Computed values

Calculations on La$_2$SnO$_5$ (Pnma) with r2SCAN yield an average partial charge on lanthanum by Bader partitioning of 2.15 e, an average partial charge on tin by Bader partitioning of 2.53 e and an average partial charge on oxygen by Bader partitioning of -1.37 e. Calculations on Ca$_2$Ir$_3$PtSn$_4$ (P$\bar{4}$m2) with r2SCAN yield an unscreened Drude plasma energy of 3.58 eV, a minimum unscreened plasma energy over polarizations of 2.35 eV, a lowest plasmon energy ħω_pl of 14.01 eV, a negative of the ratio of the real to the imaginary part of the permittivity at 633 nm of 0.54, an absorptance averaged over the solar spectrum in the opaque limit of 39 % and a luminous transmittance of a 10 nm thick film of 36 %. With r2SCAN, we obtain for Mg3InGa3 (C2/m) a g(E$_F$) of 0.37 per eV per atom. With r2SCAN, we obtain for ZrTiSe (P4/nmm) a principal EFG component V$_{zz}$ at the Zr site of 1.43 ×10²¹ V/m², an EFG asymmetry parameter η at the Zr site of 0.00, a size of the Zr NMR quadrupolar coupling C$_Q$ of 6.08 MHz, a highest zero-field quadrupole resonance frequency of the Zr nuclei of 1.82 MHz, a principal EFG component V$_{zz}$ at the Ti site of 1.20 ×10²¹ V/m² and an EFG asymmetry parameter η at the Ti site of 0.00. With r2SCAN, we obtain for Rb3YTa2O8 (P-3m1) a formation energy of -2.9 eV atom⁻¹. With r2SCAN, we obtain for VNi6 (R-3m) an interband contribution to ε$_2$ at 3 eV of 14 and an interband contribution to ε$_2$ at 5 eV of 6.0. With r2SCAN, we obtain for Fe$_2$Ni$_3$Rh (Cmmm) an interband contribution to ε$_2$ at 0.5 eV of 44, an interband contribution to ε$_2$ at 0.75 eV of 37, an interband contribution to ε$_2$ at 1 eV of 33, an interband contribution to ε$_2$ at 1.25 eV of 34, an interband contribution to ε$_2$ at 1.5 eV of 37 and an interband contribution to ε$_2$ at 2 eV of 33. Calculations on MnTiVS$_4$ (Cm) with HSE06 yield a calculated energy gap of 0.6 eV. Calculations on TlFe$_2$Cl$_6$ (C2) with HSE06 yield a calculated direct band gap of 1.88 eV and a calculated electronic band gap E$_g$ with SOC included of 1.79 eV. Calculations on ScMgCu$_2$ (Fm$\bar{3}$m) with r2SCAN yield an interband contribution to ε$_2$ at 0.5 eV of 108, an interband contribution to ε$_2$ at 0.75 eV of 40, an interband contribution to ε$_2$ at 1 eV of 17, an interband contribution to ε$_2$ at 1.25 eV of 10, an interband contribution to ε$_2$ at 1.5 eV of 8.0 and an interband contribution to ε$_2$ at 2 eV of 4.8. Calculations on CaRh$_2$RuO$_6$ (R3) with r2SCAN yield a mean Ca Bader volume of 11.0 Å³, a mean Rh Bader volume of 12.3 Å³, a mean Ru Bader volume of 11.1 Å³ and a mean O Bader volume of 11.2 Å³. With r2SCAN, we obtain for YTaFe$_2$ (P4/mmm) a reflectance at 450 nm of 51 %, a reflectance at 550 nm of 47 %, a reflectance at 633 nm of 50 % and a reflectance at 650 nm of 51 %. With r2SCAN, we obtain for Hf2Pd2Ag (P4/mbm) a C$_{11}$ of 198 GPa, a C$_{12}$ of 109 GPa, a C$_{13}$ of 124 GPa, a C$_{33}$ of 201 GPa, a C$_{44}$ of 51.3 GPa and a C$_{66}$ of 59.3 GPa. With r2SCAN, we obtain for Mn$_4$SnSb$_3$ (P$\bar{6}$m2) a net spin moment of 1.8 μB per atom. With r²SCAN+rVV10, we obtain for K$_2$YPaSe$_4$ (P2/m) a plasma energy of 0.69 eV, a r.m.s. Fermi speed of 1.14 ×10⁵ m/s, a ρλ of 162 ×10⁻¹⁶ Ω m², an ω$_p$,min of 0.59 eV, a largest principal plasma frequency of 0.76 eV and a figure of merit ρλ along the optimal transport axis of 128 ×10⁻¹⁶ Ω m². With r²SCAN+rVV10, we obtain for Cs$_2$Tl$_2$SnBr$_6$ (C2/m) a hole effective mass along a direction 4° from [101] of 0.78 m_0, a hole effective mass along the b axis of 3.5 m_0 and a hole effective mass along a direction 9° from [10$\bar{1}$] of 13 m_0. With r2SCAN, we obtain for BaHg(SeO4)2 (R-3) an in-plane (ab) hole effective mass of 2.6 m_0 and a m$_h$* along c of 11 m_0. With HSE06, we obtain for CsTl2MoCl8 (P2/m) a calculated energy gap of 0.5 eV. With r²SCAN+rVV10, we obtain for NaAgGeBr$_4$ (Imma) an electron mass parallel to the b-axis of 0.29 m_0, an effective mass of electrons along the crystallographic a axis of 0.71 m_0 and a m$_e$*[001] of 0.90 m_0. With r2SCAN, we obtain for V$_3$MnRu$_4$ (Pmmm) a plasma energy of 3.00 eV, a r.m.s. Fermi speed of 2.64 ×10⁵ m/s, a ρλ of 15.5 ×10⁻¹⁶ Ω m², an ω$_p$,min of 1.87 eV, a largest principal plasma frequency of 3.49 eV and a figure of merit ρλ along the optimal transport axis of 11.3 ×10⁻¹⁶ Ω m². With r2SCAN, we obtain for MoO3 (P63/m) a Pugh's ratio B/G of 1.49, a longitudinal elastic wave velocity (v$_l$) of 4.47 km s⁻¹, a shear sound velocity of 2.66 km s⁻¹, an average sound velocity of 2.95 km s⁻¹, a Debye temperature of 353 K and a minimal lattice thermal conductivity (k$_{min}$) of 0.88 W/mK. Measurements on MoO3 (Pnma) find a Debye temperature of 340 K (calorimetric, specific heat). With HSE06, we obtain for Cs2TlMg2F7 (I4/mmm) a calculated direct band gap of 6.05 eV, a calculated electronic band gap E$_g$ with SOC included of 5.75 eV and a calculated direct gap E$_g$,dir with spin-orbit coupling included of 5.75 eV. With r²SCAN+rVV10, we obtain for MgHf4Te8 (R-3m) a principal EFG component V$_{zz}$ at the Mg site of 0.23 ×10²¹ V/m², an EFG asymmetry parameter η at the Mg site of 0.00, a size of the Mg NMR quadrupolar coupling C$_Q$ of 1.13 MHz and a highest zero-field quadrupole resonance frequency of the Mg nuclei of 0.338 MHz. With r²SCAN shifted to the HSE06 gap + spin-orbit coupling, we obtain for C$_8$H$_{20}$BiCuI$_5$N (P$\bar{1}$) a calculated absorption threshold measured from the band-gap energy of 0.05 eV, a threshold energy for direct absorption of 10 per micrometer of 2.94 eV, an α$_{dir}$(589 nm) of 0.00 per μm and an ideal solar cell efficiency for a 0.5 μm thick absorber with direct absorption only of 16.6 %.